DFT results

BaF$_{5}$ISn$_{2}$ (#51), neutral vacant Ba site, 36-atom supercell, elemental reference states by HSE06 hybrid DFT (remark: doubtful: it includes the strain energy of another functional's geometry) → formation energy 9.55 eV
Se$_{6}$TeZn$_{7}$ (#44), neutral vacant Zn site (site 4 of 4), 28-atom supercell, elemental reference states by r2SCAN meta-GGA → formation energy 3.61 eV
Ba$_{2}$Ir$_{3}$O$_{8}$ (#12), neutral vacant Ba site, 26-atom supercell, elemental reference states by r2SCAN meta-GGA (remark: doubtful) → formation energy 6.28 eV
Cr$_{3}$Se$_{8}$ (#148), neutral Se-on-Cr antisite, 33-atom host supercell, Se-rich regime by r2SCAN meta-GGA (remark: doubtful: it includes the strain energy of another functional's geometry) → formation energy 1.98 eV
GeSi3 (P-4m2), neutral Ge vacancy (site 1 of 2), 48-atom cell, Si-rich by LAK (remark: doubtful: it includes the strain energy of another functional's geometry) → formation energy 3.20 eV
BaAl4O7 (C2/c), neutral O vacancy (site 3 of 4), 48-atom cell, from the pure elements by DFT (PBEsol) → formation energy 5.94 eV
PbGeP2O8 (C2/c), neutral P-on-Ge antisite, 48-atom cell, from the pure elements by HSE06 hybrid DFT (remark: doubtful: it includes the strain energy of another functional's geometry) → formation energy 2.91 eV
Hg$_{7}$SeTe$_{6}$ (#8), neutral vacant Te site (site 1 of 6), 42-atom supercell, elemental reference states by DFT (PBEsol) → formation energy 1.63 eV
AgGa$_{7}$ (#225), neutral C interstitial, 32-atom host supercell, Ga-rich regime by r2SCAN meta-GGA (remark: doubtful: it includes the strain energy of another functional's geometry) → formation energy 2.39 eV
Pb$_{7}$STe$_{6}$ (#12), neutral S self-interstitial, 42-atom supercell, elemental reference states by PET-OMat-S (machine-learned potential) → formation energy 0.71 eV
Ge$_{2}$La$_{5}$Te (#69), neutral vacant Ge site (site 1 of 2), 32-atom supercell, elemental reference states by DFT (PBEsol) → formation energy 2.55 eV
Sc2InHf2N5 (C2/m), neutral O interstitial, 30-atom cell, from the pure elements by DFT (PBEsol) → formation energy -0.62 eV
C$_{3}$HfNbV (#156), neutral vacant vanadium site, 24-atom supercell, elemental reference states by optPBE-vdW (remark: doubtful: it includes the strain energy of another functional's geometry) → formation energy 5.60 eV
PtY$_{3}$Zn$_{2}$ (#164), neutral vacant Y site (8-fold site), 36-atom supercell, elemental reference states by r2SCAN meta-GGA (remark: doubtful) → formation energy 2.49 eV
CuScSrTe$_{3}$ (#63), neutral Cu-on-Te antisite (3-fold site), 36-atom supercell, elemental reference states by DFT (PBEsol) → formation energy 3.16 eV
Ge$_{4}$NiPt$_{4}$Ru (#38), neutral vacant Pt site (site 2 of 2), 30-atom supercell, elemental reference states by r2SCAN+rVV10 → formation energy 1.29 eV
AlSb (#136), neutral vacant Al site, 32-atom host supercell, Al-rich regime by r2SCAN meta-GGA (remark: doubtful) → formation energy 2.88 eV
antiperovskite Rb3AuO (Pm-3m), neutral H interstitial, 40-atom cell, from the pure elements by MACE-MPA-0 (machine-learned potential) → formation energy 0.48 eV
AsCaMn$_{2}$N (#63), neutral Ca self-interstitial, 30-atom supercell, elemental reference states by r2SCAN meta-GGA → formation energy 4.82 eV
O$_{6}$Sr$_{2}$TiZr (#12), neutral vacant Sr site, 30-atom supercell, elemental reference states by HSE06 hybrid DFT (remark: doubtful: it includes the strain energy of another functional's geometry) → formation energy 10.20 eV
MgHgSeTe (Pmm2), neutral Mg vacancy, 32-atom cell, from the pure elements by r2SCAN meta-GGA (remark: doubtful) → formation energy 4.08 eV
As$_{3}$CaSrZn$_{2}$ (#2), neutral Zn-on-As antisite (7-fold site), 28-atom supercell, elemental reference states by rev-vdW-DF2 (remark: doubtful: it includes the strain energy of another functional's geometry) → formation energy 2.13 eV
La$_{3}$Pd$_{12}$Sc (#123), neutral La self-interstitial, 32-atom supercell, elemental reference states by MACE-MPA-0 (machine-learned potential) → formation energy 4.39 eV
Y3PtGa3Sn2 (P31m), neutral Sn vacancy, 27-atom cell, from the pure elements by SevenNet-0 (machine-learned potential) → formation energy 1.29 eV
Ti6TaSiC4 (P-6m2), neutral C vacancy (site 1 of 2), 48-atom cell, from the pure elements by DFT (PBEsol) → formation energy 2.28 eV
Mo$_{2}$Si$_{4}$TaTi (#25), neutral vacant Si site (next to 2 Mo, 6 Si, 2 Ta and 2 Ti), 32-atom supercell, elemental reference states by r2SCAN meta-GGA → formation energy 1.76 eV
AgAuCo$_{2}$Sn$_{4}$ (#10), neutral vacant Ag site, 32-atom supercell, elemental reference states by r2SCAN+rVV10 (remark: doubtful: it includes the strain energy of another functional's geometry) → formation energy 1.05 eV
MnSn$_{4}$Te$_{5}$ (#79), neutral vacant Te site (next to 1 Mn and 5 Sn), 30-atom supercell, elemental reference states by DFT (PBEsol) (remark: not the ground state) → formation energy 1.60 eV
C$_{4}$Cr$_{2}$MoW (#25), neutral vacant Cr site (site 1 of 2), 32-atom supercell, elemental reference states by SevenNet-0 (machine-learned potential) → formation energy 3.40 eV
InTi$_{5}$ (#189), neutral vacant In site, 36-atom host supercell, In-rich regime by r2SCAN meta-GGA → formation energy 3.46 eV
P$_{2}$Rh$_{5}$Y$_{2}$ (#123), neutral vacant P site, 36-atom supercell, elemental reference states by r2SCAN meta-GGA → formation energy 3.91 eV
Ga$_{2}$PSb (#1), neutral vacant Sb site (site 1 of 3), 24-atom supercell, elemental reference states by PET-OMat-S (machine-learned potential) → formation energy 2.18 eV